At the ωB97X-D3(BJ) level, the ligand-exchange pathway from HfHI₃ + AlH₃ to HfH₂I₂ + AlH₂I in the gas phase shows a 298 K reaction entropy at 1 bar of 26.7 J/(mol K) and a zero-point energy correction to the reaction enthalpy of 1.7 kJ mol⁻¹.
According to r2SCAN+rVV10//rev-vdW-DF2, Cu(dmap) adsorbed on Al/Cu-terminated η2-CuAl(001) (axes b < c < a) (dmap: 1-dimethylamino-2-propoxide) (remark: the same calculation in rev-vdW-DF2 missed its lab check) has an energy of formation from Cu(s), CH₄(g), H₂O(g), NH₃(g) and H₂(g) of 3.14 eV.
At the HISS level, Co(Si) in Si₂N₂O (Cmc2₁) (net spin 5 μB at charge 0 and 4 μB at charge -1) (remark: the carrier changes its orbital on the way; a real capture probably passes through an excited state; such barriers missed their lab check, and real ones can be far lower) shows a Marcus-theory energy barrier to hole capture, initial charge -1 of 0.08 eV.
According to optB88-vdW//rev-vdW-DF2, Al(N(CH₃)₂)2Cl* → Al(N(CH₃)₂)Cl* + N(CH₃)₂* on the Al-terminated NiAl(100) surface (remark: this method puts whole depositions too far uphill) has a reaction energy with each species adsorbed separately of 0.11 eV.
At the r²SCAN level, an O atom (bonded to 1 In and 3 Zn; 2.95 Å from the defect) at interstitial H (charge -1; as H on metal; nearest metals Zn at 1.8 Å, Zn at 1.8 Å, Zn at 2.5 Å, Zn at 2.7 Å and In at 3.0 Å) in non-crystalline In–Ga–Zn oxide with [In]:[Ga]:[Zn] = 1:1:2 (remark: such values missed their lab check; a learned potential made the glass; usually not the lowest form at this charge) shows a ¹⁷O quadrupole coupling constant (C_Q) of 3.07 MHz and a η_Q of 0.27.
According to ωB97X-D3(BJ), the reactant complex of the gas-phase protolysis W(OH)Cl4 + H2O → W(OH)2Cl3 + HCl (doublet) has a W-Cl bond length (bond that breaks during the reaction) of 2.32 Å, a W-Cl MBO (bond broken on reaction) of 1.03, a H-O bond length (bond that breaks during the reaction) of 0.97 Å, a H-O MBO (bond broken on reaction) of 0.94, a W-O internuclear distance for the bond formed in going from reactants to products of 2.24 Å and a bond order (Mayer) of the W–O bond formed on going from reactants to products of 0.42.
At the HSE06 level, Bi(Ge)-C(Ge) in diamond-cubic Ge (in its lowest form at each charge) shows a CTL (0/-1) referenced to the valence band edge, cell volume changed hydrostatically by -1.5% of 0.628 eV, a CTL (0/-1) referenced to the valence band edge, cell volume changed hydrostatically by +1.5% of 0.593 eV, a charge transition level ε(0/-1) relative to the VBM at -2% biaxial strain in the (001) plane, most favorable defect orientation of 0.524 eV, a charge transition level ε(0/-1) relative to the VBM at +2% biaxial strain in the (001) plane, most favorable defect orientation of 0.386 eV, an ε(0/-1) − E_VBM for the lowest-energy orientation under [110] uniaxial stress at -1% strain of 0.534 eV and an ε(0/-1) − E_VBM for the lowest-energy orientation under [110] uniaxial stress at +1% strain of 0.542 eV.
According to RPBE//r2SCAN+rVV10, the reaction NH2(g) + H* → NH3(g) (abstraction by a radical) at a surface C atom on diamond(111):H (0.88 nm² cell) (remark: r2SCAN+rVV10 missed its lab check on barriers) has an activation energy with respect to the adsorbed reactant of 0.16 eV, a ΔE‡ measured from the infinitely separated reactants of 0.17 eV, an E_a,rev (from adsorbed products) of 0.68 eV and an E_a,overall incl. desorption (largest energy increase from any state to a later one) of 0.17 eV.
At the PBEsol on HSE06 geometries level, Cr(Ge) in rutile GeO₂ (charge 0, spin 1, about D2h symmetry, nucleus: O with 3 Ge at 1.87 to 1.91 Å, 3.45 Å from the atom with the most spin, mean of 4 alike) shows an isotropic ¹⁷O hyperfine constant A_iso of -3.44 MHz, a uniaxial hyperfine constant b of the oxygen-17 nucleus (A∥ = a + 2b) of -0.48 MHz, an oxygen-17 quadrupole coupling constant (QCC) of 7.73 MHz and a local spin population from Voronoi analysis of 0.004 electrons.
According to RPBE//rev-vdW-DF2, H₂O_ads → OH_ads + H_ads on aluminum-terminated Ni₂Al₃(101̄1) (remark: not checked against measurements) has a reaction energy with each species adsorbed separately of -1.47 eV.
According to rev-vdW-DF2, CH₂CO* on Ir(100) has a ZPE change on adsorption of 0.1 eV, a q_ads (Bader) of -0.58 e, a work-function difference between the surface with and without the adsorbate, one adsorbate per 1.19 nm² of -0.31 eV and a largest harmonic frequency of the adsorbed species of 3120 cm⁻¹.
At the CCSD(T)//ωB97X-D3(BJ) level, the gas-phase dissociative electron attachment e⁻ + SiMe3(NHtBu) → SiMe2(NHtBu)⁻ + CH3 (remark: not checked against measurements) shows a thermodynamic threshold energy at 0 K of 2.96 eV.
At the r2SCAN on PBEsol geometries level, randomly located boron interstitial defects (B_i) in Al₂Cu (I4/mcm) (2.9 per 100 lattice sites) (remark: the interstitials may not be on their most stable site) shows an approximate percentage of the projected density of states at E_F on Cu atoms of 54 %, an approximate percentage of the projected density of states at E_F on Al atoms of 44 % and an approximate percentage of the projected density of states at E_F on B atoms of 3 %.
According to r2SCAN+rVV10, the band of the bend of OH bonded to Si (mixed with the Si-O stretch of OH bonded to Si; 3 modes per cell) at the reacting site after the step O-H* + O-HfCl3* → (O)2HfCl2* + HCl (earlier: HfCl4 binds at O-H and loses Cl as HCl) on amorphous SiO₂ with a surface OH density of 4.1 nm⁻² (1.5 nm² cell) (remark: one small patch, and a learned potential made the glass; the product may have lower forms; less sure, as it couples to atoms that were held) has a band composition (share of the assigned motion) of 63 %.
At the CCSD(T)//ωB97X-D3(BJ) level, GeH₄ + PH₃ → GeH₃PH₂ + H₂ (gas-phase protonolysis) (remark: the same calculation in ωB97M-V missed its lab check on activation energies; its basis overbinds saddles with such heavy atoms, so the barrier is probably too low) shows an enthalpic barrier at 298 K from infinitely separated reactants along the singlet reaction path of 260.3 kJ mol⁻¹.
According to LAK on r2SCAN geometries, bulk SiGe (F-43m) in which Zn substitutes for 6.25% of the Si (N_Zn = 1.5×10²¹ cm⁻³) (ordered alloy, periodic array of neutral dopants, at the undoped r2SCAN lattice, no spin-orbit coupling) (remark: the same calculation in HSE06 missed its lab check) has a calculated ΔE_g on doping (host-like band edges) of -0.273 eV.